{"compound": "a-InGaZnO4 model prepared by cooling at 3 K/ps", "system": "Ga atom (bonded to 4 O; 3.55 Å from the defect) at an O vacancy holding one H (charge -1; as H on metal; the missing O was bonded to 3 In; nearest metals In at 1.6 Å, In at 2.1 Å, In at 2.2 Å, Ga at 2.9 Å and Ga at 3.5 Å)", "method": "LAK on r²SCAN geometries", "remark": "such values missed their lab check; a learned potential made the glass; metals trap two of the electrons, and in HSE06 such forms are almost never as stable as charge +1; the sign means little, as η is near 1", "C_Q (e²qQ/h) of ⁷¹Ga [MHz]": 22.1}
{"compound": "amorphous MoO3 with 4.1 OH per nm² (a model of molybdenum's native oxide)", "system": "reaction MoCp2H2 → MoH(C5H5)2* + H* (MoCp2H2 = bis(cyclopentadienyl)dihydridomolybdenum), 1.46 nm² cell", "method": "HSE06-D3(BJ)//r²SCAN+rVV10", "remark": "r2SCAN+rVV10 missed its lab check on barriers; one patch of a glass that a learned potential made; the path was followed in a higher electronic state", "transition-state energy relative to the adsorbed state [eV]": 1.62, "TS energy relative to separated reactants [eV]": -0.80}
{"compound": "Cu(acac)2 adsorbed on Al-terminated θ-CuAl2(001) precovered with 1.6 CH3CH(CH2)CH3 per nm²", "system": "1.83 nm² cell, acac: acetylacetonate", "method": "rev-vdW-DF2", "remark": "a bond is so stretched that an adsorbate may be little more than its pieces; the layer rearranges into a lower form than its reference; a pose with a barely broken bond is lower; an adsorbed state may be short-lived; it may split as it lands", "length of the Cu–O bond in the adsorbed state [angstrom]": 1.99}
{"compound": "the aqueous equilibrium [Pd(OH)3(H2O)3]⁺ ⇌ [Pd(OH)4(H2O)2] + H⁺", "method": "ωB97M-V/SMD//B3LYP-D4 with no outer waters and a literature proton hydration energy", "remark": "this method missed its lab check; the method's mean absolute error on like measurements is 4.1 log units", "acidity constant pK_a at 25 °C": 0.9, "standard free energy of reaction (ΔG°_r, 25 °C) [kJ mol⁻¹]": 5.2}
{"compound": "reaction Al(CH3CH(CH2)CH3)2(N(CH3)2)* → Al(CH3CH(CH2)CH3)(N(CH3)2)* + CH3CH(CH2)CH3* on Al-terminated Al3Ta(110)", "method": "rev-vdW-DF2", "remark": "the saddle is mainly another motion than the bond's breaking", "aluminum-carbon distance in the activated complex (bond being broken) [angstrom]": 2.08, "rigid-slab imaginary frequency at the first-order saddle point, given as a positive number [1/cm]": 16, "total net Bader charge of the adsorbed species in the TS geometry [e]": -0.60, "ZPE(TS) − ZPE(reactant state) [eV]": 0.01}
{"compound": "W(110) (clean surface)", "system": "reaction Hf(NMe2)4 → C8H23HfN4* + H* (by C-H scission; Hf(NMe2)4 = tetrakis(dimethylamido)hafnium) at a full inhibitor layer of 2,2,6,6-tetramethyl-3,5-heptanedione (enol) (bound by Hthd → C11H19O2* + ½ H2; 1.3 per nm²), surface cell area 1.48 nm², p = 10 Pa", "method": "transition-state theory on optB88-vdW//r²SCAN+rVV10", "remark": "not checked against measurements; with estimated vibrations", "Arrhenius activation energy of the reaction from the adsorbed state at 250 °C [eV]": 0.95, "common logarithm of the forward reaction rate coefficient (per second, from the adsorbed state) at 250 °C": -0.6, "log10 of the reactive sticking coefficient at 250 °C": -10.3}
{"compound": "4H-SiC", "space_group": "P63mc", "system": "Cu on Si's site, in its lowest form at each charge", "method": "HSE06", "remark": "not checked against measurements", "formation energy relative to the unstrained crystal at -1.5% hydrostatic volume strain, defect charge 0 [meV]": 74, "formation energy relative to the unstrained crystal at +1.5% hydrostatic volume strain, defect charge 0 [meV]": -75, "formation energy at -2% (001) biaxial strain relative to the unstrained crystal, q = 0 [meV]": 157, "formation energy at +2% (001) biaxial strain relative to the unstrained crystal, q = 0 [meV]": -196, "formation energy at -1% strain under [100] uniaxial stress relative to the unstrained crystal, charge state 0, energetically most favourable orientation [meV]": 32, "formation energy at +1% strain under [100] uniaxial stress relative to the unstrained crystal, charge state 0, energetically most favourable orientation [meV]": -39}
{"compound": "β-Ga2O3 (C2/m) with Br on 5.56% of the O sites (3.2×10²¹ cm⁻³)", "system": "periodic array of neutral dopants, site beside 3 Ga (1 of them tetrahedral), at the undoped r2SCAN lattice, no spin-orbit coupling", "method": "r²SCAN", "remark": "not checked against measurements; forms that distort the whole host were lower", "doped-to-undoped band velocity ratio at the Fermi surface, corrected for supercell band folding": 0.90, "Fermi-surface spectral weight of the unfolded band [%]": 75, "Br character of the band at the Fermi surface [%]": 2.2, "percentage contribution of the replaced atom to the undoped band at the Fermi level [%]": 3.3}
{"compound": "amorphous In-Ga oxide (In:Ga = 1:2)", "system": "Ga atom (bonded to 5 O at 1.81 to 2.07 Å), defect-free, quenched sample 1", "method": "r²SCAN", "remark": "such values missed their lab check; a learned potential made the glass", "C_Q (e²qQ/h) of ⁷¹Ga [MHz]": -11.8, "electric field gradient asymmetry parameter": 0.28}
{"compound": "surface-bound Al(CH3) on the mixed Al/Ir-terminated (110) plane of IrAl", "system": "supercell area of 1.02 nm²", "method": "rev-vdW-DF2", "eΦ at an adsorbate coverage of 8.8 per nm² [eV]": 3.71, "average Bader charge per adsorbate at a coverage of 8.8 nm⁻² [e]": 0.96, "eΦ at an adsorbate coverage of 9.8 per nm² [eV]": 4.02}
{"compound": "bare Mo(110)", "system": "benzotriazole adsorbed, 1.12 nm² cell", "method": "r²SCAN+rVV10", "molecular adsorption energy (negative if bound) [eV]": -4.09}
{"compound": "Pd2Al3", "space_group": "P-3m1", "system": "0.2 at.% excess Pd", "method": "PBEsol + dilute-defect thermodynamics", "remark": "the same calculation in r2SCAN missed its lab check on diffusion in compounds", "c-axis effective activation energy for diffusion mediated by Al vacancies at 300 °C, E_f + Em [eV]": 2.78, "c-axis effective activation energy for diffusion mediated by Al interstitials at 300 °C, E_f + Em [eV]": 1.23}
{"compound": "F_O substitutional defect in the Ti3AlC(001)/m-HfO2(001)/Ti3AlC(001) heterostructure", "system": "interface 1, 2.7 Å from the electrode's outermost plane, site bonded to 2 Hf and 1 Ti, 7.5×10¹³ /cm²", "method": "r²SCAN", "remark": "one site in one model; the defect moves or rebonds away from this site; only its sign was checked against measurements", "shift in electron barrier height (positive if the EWF increases) [eV]": 0.08}
{"compound": "Ta substituting for Ti at the (011) twin boundary in C54 TiSi2", "system": "3.53 solute atoms per nm², with a the shortest axis and c the longest", "method": "r²SCAN + Landauer transport", "remark": "this method missed its lab check on pure metals' clean boundaries; the solute hardly binds there; the solute's site lies off the boundary plane; may not be converged", "solute-induced increase in specific grain boundary resistance [fΩ m²]": 0.261, "RA product [fΩ m²]": 1.09, "electron reflection coefficient R (mean) [%]": 39.9, "Landauer G/A [×10¹⁵ S/m²]": 0.3673}
{"compound": "layered hexagonal (held flat) Al0.75Sc0.25N with B on 8.33% of the cation sites", "system": "clamped to the wurtzite phase's (0001) plane at 0% biaxial strain, one quasi-random Al32Sc12B4N48 cell", "method": "r²SCAN+rVV10", "effective coordination number around N": 3.1, "average bond length of N [angstrom]": 1.817}
{"compound": "intermediate species in Si–O bond rupture through attack of NH2O⁻ on Si(OH)3-OSiH3 (a molecular model of SiO2) in aqueous medium", "system": "3 further explicit waters, etchant at 1 mol/L, associative path; at this point: adduct", "method": "ωB97M-V/SMD//B3LYP-D4", "WBI of the Si–O bond to the leaving group": 0.56, "intrinsic atomic orbital partial charge on the central silicon atom [e]": 1.85, "intrinsic atomic orbital (IAO) charge of the departing oxygen [e]": -1.04}
{"compound": "rutile cell of 16 TiO2 formula units with substitution of 1 Sr for Ti and 2 F for O", "system": "most stable ordering identified (P1), optimized at zero stress, undistorted rutile axes labeled so that a ≤ b", "method": "PBEsol", "remark": "the same calculation in r2SCAN+rVV10 missed its lab check; the rutile cell can't hold a distortion that may lower it; the cell is polar, so this may be a frozen ferroelectric's response; undoped rutile TiO2 comes out much too soft", "soft-mode frequency ωs in the a direction [1/cm]": 84, "soft-mode frequency along the b axis [1/cm]": 84, "ω_soft (E ∥ c) [1/cm]": 68, "soft-mode dielectric strength normalised to the sum over all polar phonons (E ∥ a)": 0.44, "fractional soft-mode contribution to ε_ion along b": 0.27, "soft-mode share of the c-axis lattice permittivity": 0.59}
{"compound": "Zn-substituted wurtzite BeO (33.3% cation-site substitution)", "system": "cell and ions relaxed to zero stress, single Be32Zn16O48 SQS cell", "method": "LDA", "remark": "not checked against measurements", "electromechanical coupling coefficient k_t² [%]": 2.0}
{"compound": "(0001) surface of ruthenium with every fcc hollow occupied by one hydrogen atom", "system": "C atom (in C8H25MoN4; bonded to 3 H and N; one of 8 alike) of reacted Mo(NMe2)4 (turned into C8H25MoN4 (with H from the slab, on Ru)), adsorbed at an areal density of 0.99/nm²", "method": "RPBE ΔSCF on r²SCAN+rVV10 geometries", "remark": "not checked against measurements; other products may be lower", "core-level C 1s binding-energy shift (relative to C bonded to 3 H and N in gaseous Mo(NMe2)4, after adding the adsorbate-free surface's work function) [eV]": -0.08}
{"compound": "copper (Cu)", "space_group": "Fm-3m, cubic", "system": "F-S complex formed by replacing two Cu atoms with one F and one S, supercell of 108 sites, pair distance 3.02 Å, ideal sites 3.57 Å apart, 4 shared host neighbours", "method": "RPBE on rescaled r²SCAN geometries", "remark": "the same calculation in r2SCAN missed its lab check on indium's pairs in Cu and Ag", "pair binding energy (positive when binding is favorable) [eV]": 0.244}
{"compound": "a-In2O3", "system": "O atom (neighbours In at 2.02 Å (which has 5 O), In at 2.03 Å (6 O), In at 2.06 Å (5 O)), pristine structure from quench run 2, 1 eV line broadening, absolute energy scale set by the measured peak of ZnO", "method": "LAK with a full core hole on r²SCAN geometries", "remark": "not checked against measurements; a learned potential made the glass", "O K-edge absorption cross section at the 1st of 3 peaks [Mb]": 0.88, "peak absorption cross section at the oxygen K edge (2nd peak out of 3) [Mb]": 0.73, "peak absorption cross section σ_peak at the oxygen K edge (3rd peak out of 3) [Mb]": 0.41}
{"compound": "H2O2(aq) + Y(OH)2(OYCl2(H2O))(H2O)(aq) → YCl2(OOH)(H2O)(aq) + Y(OH)3(H2O)(aq)", "system": "undissociated solutes at 1 mol L⁻¹ in pure water, no explicit solvent molecules", "method": "ωB97M-V/C-PCM//B3LYP-D4", "remark": "checked against only a few measurements", "Gibbs free energy of reaction at 25 °C [kJ mol⁻¹]": 31.4}
{"compound": "gaseous SiMe3(CF3)", "system": "name: trimethyl(trifluoromethyl)silane", "method": "binary-encounter-Bethe (BEB) theory on Hartree-Fock orbitals with an ωB97M-V threshold", "remark": "not checked against measurements", "total cross section for ionization by electron impact at 100 eV [Å²]": 15.2, "total cross section for ionization by electron impact at 200 eV [Å²]": 12.7, "total cross section for ionization by electron impact at 500 eV [Å²]": 7.80, "total cross section for ionization by electron impact at 1000 eV [Å²]": 4.82}
{"compound": "SiH3* → SiH2* + H* step on the Si-terminated RhSi(011) slab (MnP prototype, axes b < a < c)", "method": "r²SCAN+rVV10//rev-vdW-DF2", "remark": "the same calculation in rev-vdW-DF2 missed its lab check", "Ea from the adsorbed reactant [eV]": 0.19}
{"compound": "gas-phase reaction BH2(OiPr) → BH(OiPr) + H", "method": "a collision-limit estimate on ωB97M-V//PBE0-D3(BJ)", "remark": "not checked against measurements", "log10 of the upper-bound first-order rate constant (s⁻¹) in the high-pressure limit at 200 °C": -31.6, "log10 of the upper-bound first-order rate constant (s⁻¹) in the high-pressure limit at 300 °C": -23.1, "log10 of the upper-bound first-order rate constant (s⁻¹) in the high-pressure limit at 400 °C": -17.1}
{"compound": "fcc Cu(111) / D022 Al3Nb(112) junction", "system": "layers listed bottom to top, 15:3 commensurate supercell, up to 2.1% strain, close-packed directions misaligned by 11° between successive crystals", "method": "LAK + Landauer transport", "remark": "the same calculation in r2SCAN missed its lab check on sharp joins of pure metals; an idealized interface; sensitive to the cell, as the crystal has few channels", "RA product [fΩ m²]": 7.67, "average reflection probability R for electrons incident from the lower Cu side [%]": 93.3, "R̄ (incident from the upper Al3Nb) [%]": 21.2, "Landauer G/A [×10¹⁵ S/m²]": 0.07466}
{"compound": "alpha-quartz silica", "space_group": "P3221, trigonal", "system": "O vacancy (VO), charge -1, spin 1/2, about C1 symmetry, nucleus: Si with 3 O at 1.67 to 1.70 Å and 1 Si at 2.43 Å, with the most spin", "method": "HSE06", "remark": "a lower, rearranged state exists", "Voronoi spin population of the atom [electrons]": 0.379, "s-orbital spin population in the atom's PAW sphere [electrons]": 0.070, "net p-electron spin within the atom's projector augmented-wave sphere [electrons]": 0.077, "d-orbital spin population in the atom's PAW sphere [electrons]": 0.019}
{"compound": "H-terminated Si(100)-(2×1) (one H per dimer atom)", "system": "etch step (*O)(*Si)(*SiH)SiH + H(g) → (*Si)(*SiH)SiH2 + *O• (H• breaking the Si-O back bond, from the Si side; O inserted in one of its back bonds), cell area 1.18 nm²", "method": "rev-vdW-DF2//r²SCAN+rVV10", "remark": "not checked against measurements; other bonds change too", "energy of reaction (infinitely separated reactants to product) [eV]": -0.62}
{"compound": "gaseous AlMe(OMe)2⁻", "system": "doublet, anion of: dimethoxo(methyl)aluminium", "method": "ωB97X-D3(BJ)", "remark": "the ion is at best metastable", "Al–C interatomic distance (central atom to ligand) [angstrom]": 1.989, "Al–O interatomic distance (central atom to ligand) [angstrom]": 1.770, "C–Al–O interatomic angle [degrees]": 109, "∠O–Al–O [degrees]": 112}
{"compound": "the gas-phase reaction AlMe2(iPr-amd) → AlMe2 + iPr-amd", "system": "iPr-amd: N,N'-diisopropylacetamidinato", "method": "a collision-limit estimate on ωB97M-V//PBE0-D3(BJ)", "remark": "not checked against measurements", "log10 of the upper-bound first-order rate constant (s⁻¹) in the high-pressure limit at 200 °C": -36.7, "log10 of the upper-bound first-order rate constant (s⁻¹) in the high-pressure limit at 300 °C": -26.8, "log10 of the upper-bound first-order rate constant (s⁻¹) in the high-pressure limit at 400 °C": -19.8}
{"compound": "HfZrO4", "space_group": "Pc", "system": "Ga on Hf's site next to N on O's site, polar orthorhombic phase, Hf and Zr in alternate (001) planes, charge -2, on the O site with 2 Hf at 2.12 to 2.24 Å and 2 Zr at 2.15 to 2.26 Å", "method": "r²SCAN", "remark": "such values missed their lab check", "initial-state ΔBE(O 1s) vs. defect-free crystal (single atom at r = 2.2 Å from defect center) [eV]": -0.26, "initial-state ΔBE(O 1s) vs. defect-free crystal (single atom at r = 2.3 Å from defect center) [eV]": -0.56, "initial-state ΔBE(O 1s) vs. defect-free crystal (single atom at r = 2.4 Å from defect center) [eV]": -0.24, "initial-state ΔBE(O 1s) vs. defect-free crystal (single atom at r = 2.5 Å from defect center) [eV]": -0.75, "initial-state ΔBE(O 1s) vs. defect-free crystal (single atom at r = 2.8 Å from defect center) [eV]": -0.27, "initial-state ΔBE(O 1s) vs. defect-free crystal (single atom at r = 2.9 Å from defect center) [eV]": -0.75}
{"compound": "clean (0001) face of Al2O3 in the alpha phase", "system": "surface Al atom (bonded to 5 O; 0.7 Å below the adsorbate-free surface's top heavy atom) beside reacted SiH2 (split into Si (on O) and 2 × H (on Al)), adsorbed at an areal density of 0.73/nm²", "method": "r²SCAN ΔSCF on r²SCAN+rVV10 geometries", "remark": "its lab check passed, but had no case like this; other products may be lower", "EB(Al 2p3/2) − EB(substrate Al 2p3/2) [eV]": 0.08, "Al 2p3/2 CLS in the initial-state approximation, relative to the substrate peak [eV]": -0.11, "final-state contribution to the Al 2p3/2 core-level shift relative to the substrate peak [eV]": 0.19}